Computed values

DFT (PBEsol) predicts that the neutral Nb vacancy (V_Nb) in bismuth niobate [I4_1/a, no. 88] (24-site supercell) (remark: doubtful) has a total spin magnetic moment of the cell of 0.159 Bohr magnetons and a largest atomic spin magnetic moment of 0.014 Bohr magnetons.

BEEF-vdW predicts that a substitutional Co impurity at the Zn site (Co_Zn) (6-fold site) in intermetallic Au6Zn8Sn [R-3, no. 148] (on 1 of 16 sublattice sites) (remark: doubtful: it includes the strain energy of another functional's geometry) has an energy of substitution of 1.52 eV.

MGGAC gives the (100) facet of cesium aluminum telluride (CsAlTe2) [I4/mcm, no. 140] (13.4-Å-thick slab) an electron affinity (EA) of 2.65 eV.

DFT (r2SCAN) predicts that intermetallic BaMg6Au4 [P-6m2, no. 187] has a calculated band-gap energy of 0.00 eV.

DFT (r2SCAN) gives a film, in (11-20) orientation, of intermetallic CaCu2Al (~10 Å thick) a DOS within ~0.2 eV of EF of 0.510 states/eV per atom.

DFT (r2SCAN) gives the (10-11) surface of Ni4Zn [R-3m] (4.3 Å film) (remark: doubtful: the cells may differ in a second way, such as a distortion that only some of them made, so their differences needn't come from the stated change) a workfunction of 4.55 eV.

MACE-MPA-0 (machine-learned potential) gives the (100) facet of intermetallic ScPd2Cu [I4/mmm, no. 139] (6.0-Å-thick slab) a specific surface energy of 1.43 J/m².

mBEEF predicts that tantalum molybdenum silicide (TaMo4Si3) [C2/c, no. 15] has a DOS within ~0.4 eV of EF of 0.612 states/eV per atom.

DFT (r2SCAN) predicts that the neutral Al vacancy (Vac_Al) in vanadium aluminum nitride (V2AlN) [R-3m, no. 166] (relative to the pure elements, supercell of 28 atoms) has a formation energy E_f of 2.42 eV.

DFT (r2SCAN) gives the (110) facet of intermetallic ScV2 [I4/mmm, no. 139] (9.0-Å-thick slab) a calculated band-gap energy of 0.00 eV.

SCAN gives a neutral O interstitial in zinc-blende AlAs [F-43m] (32-atom cell, Al-rich) (remark: doubtful: it includes the strain energy of another functional's geometry) a formation energy E_f of -1.71 eV.

MS-PBEl gives Si substituting for C in Ti3AuC [Cmcm] (1 in 6) a DOS within ~0.4 eV of EF of 0.738 states/eV per atom.

rigid-ion Morse (force field) gives Mg2ZrTiO6 [P21/c] (remark: doubtful: the cell and its end members may not have kept one structure) a mixing enthalpy with respect to Pnma MgTiO3 and Pnma MgZrO3 of 2.185 meV atom⁻¹.

HSE12 predicts that the (010) facet of intermetallic CrIr5 [Cmmm, no. 65] (11.4-Å-thick slab) has a magnetization M of 0.20 μ_B/atom.

rVV10 gives an atomically thin sheet of Sn3TaS6Se2 [Pm, no. 6] (2-layer stack) a cleavage energy of 0.37 J/m².

r²SCAN+D3(BJ) gives neutral interstitial Li (Li_i) in sodium lithium yttrium fluoride (NaLiY2F8) [Cmcm, no. 63] (24-site supercell) a total spin magnetic moment of the cell of 1 Bohr magnetons and a largest atomic spin magnetic moment of 0.096 Bohr magnetons.

HSE06+D3(BJ) gives a neutral H interstitial (H_i) in ordered Hf0.5Ti0.5Br3 [P-31m, no. 162] (24-site supercell) a DOS within ~0.4 eV of EF of 0.010 states/eV per atom, a total spin magnetic moment of the cell of 3 Bohr magnetons and a largest atomic spin magnetic moment of 1.504 Bohr magnetons.

DFT (PBEsol) gives the (010) facet of ordered Sn0.5Ge0.25Si0.25 [Ama2, no. 40] (H-terminated 12.1 Å slab) an electron affinity (EA) of 4.18 eV.

DFT (r2SCAN) predicts that a substitutional As impurity at the S site (As_S) (next to 1 Mo and 2 Nb) in a sheet of MoNbS2Se2 (on 1 of 12 sublattice sites) (remark: doubtful) has a workfunction of 5.63 eV.

DFT (PBEsol) gives the neutral Au vacancy (V_Au) (12-fold site) in intermetallic Sc6Au5Ga [C2/m, no. 12] (relative to the pure elements, supercell of 36 atoms) a formation energy E_f of 2.12 eV.

rev-vdW-DF2 predicts that a substitutional As impurity at the Se site (As_Se) in W2SSeTe2 [P3m1, no. 156] (on 1 of 4 sublattice sites) has an energy of substitution of 1.34 eV.

OFR2 gives a substitutional Bi impurity at the As site (Bi_As) in GeAs2Te4 [R-3m, no. 166] (12.5% Bi-doped) a calculated maximum gap around the Fermi energy of 0.298 eV and a calculated E_gap (HOMO-LUMO) of 0.298 eV.

MACE-MPA-0 (machine-learned potential) gives a neutral Ir vacancy in Ru2IrCuAl4 [P4/mmm] (32-atom cell, from the pure elements) a formation energy E_f of 2.13 eV.

hybrid DFT (HSE06) gives Cd substituting for Zn in Ba2ZnO2Cl2 [C2/m] (1 in 6) a calculated maximum gap around the Fermi energy of 5.341 eV and a calculated E_gap (HOMO-LUMO) of 5.341 eV.

r²SCAN+D3(BJ)-ATM predicts that a substitutional Te impurity at the Ir site (Te_Ir) in iridium oxide [P4_2/mnm, no. 136] (on 1 of 16 sublattice sites) has a DOS within ~0.4 eV of EF of 0.436 states/eV per atom.

DFT (PBEsol) gives a substitutional Sc impurity at the Zr site (Sc_Zr) (14-fold site) in Zr3GeN [Cmcm, no. 63] (on 1 of 18 sublattice sites) a DOS within ~0.4 eV of EF of 0.491 states/eV per atom.

hybrid DFT (HSE06) gives Ag2Cu7 [I4/mmm] (remark: doubtful: it includes the strain energy of another functional's geometry) a ΔEf of 0.05 eV per atom.

DFT (r2SCAN) gives the (100) facet of intermetallic Fe4Co3Pd [I4/mmm, no. 139] (5.8-Å-thick slab) a specific surface energy of 2.24 J/m².

hybrid DFT (HSE06) predicts that a substitutional I impurity at the Se site (I_Se) (site 1 of 2) in ordered MoSe0.5Te1.5 [P1, no. 1] (on 1 of 4 sublattice sites) has a calculated maximum gap around the Fermi energy of 0.498 eV and a calculated E_gap (HOMO-LUMO) of 0.000 eV.

rVV10 predicts that a film, in (100) orientation, of copper iron antimonide (CuFeSb) (~8 Å thick) has a magnetization M of 0.73 μ_B/atom.

DFT (r2SCAN) predicts that barium calcium cadmium antimonide (BaCaCdSb2) [Cmc2_1, no. 36] has a calculated band-gap energy of 0.64 eV.

rVV10 gives SnHf4S3Se7 [P3m1, no. 156] a ΔEf of -1.18 eV per atom.